formula, case, theory, remark, result
m-hafnium dioxide, "N-on-O substitution next to a Cu interstitial (N_O–Cuᵢ), charge +1, spin 1/2, on the O site with 3 Hf at a mean 2.08 Å, about C1 symmetry, nucleus: Cu with 1 N at 1.90 Å, 3 O at 1.94 to 1.95 Å and 2 Hf at 2.52 to 2.54 Å, part of the defect and with the most spin", DD-PBE0 on HSE06 geometries, not checked against measurements, copper-63 quadrupolar coupling constant -14.7 MHz
a-SiO₂ with F at an areal density of 4.1 × 10¹⁴ cm⁻², "etch step (*O)SiF3 + COF2(g) → *OCOF + SiF4(g) (COF2 breaking the last Si-O back bond; once the site has reacted with 2 HF), at the Si that starts bonded to F at 1.56, F at 1.57, F at 1.57 and O at 1.60 Å, whose 1.60 Å bond breaks, 1.45 nm² cell", r2SCAN+rVV10, "not checked against measurements; one patch of a glass that a learned potential made; one site of one small amorphous model; the surface is metastable, as it has a lower form", E_ads of the reactant (negative if bound) -0.36 eV; E_rxn (non-interacting products minus non-interacting reactants) 0.11 eV; net energy change from separated reactants to separated products at the best site located -0.40 eV; energy of the adsorbed products relative to the separated reactants -0.32 eV